Computed values

With DFT (PBEsol), we obtain for ScIn3C3 (P-6m2) a bulk modulus of 93 GPa.
With DFT (PBEsol), we obtain for neutral Cu_{i} in NaLaOSe (R3m) (28-atom supercell, referenced to the pure elements) (remark: doubtful: it includes the strain energy of another functional's geometry) a formation energy of 2.12 eV.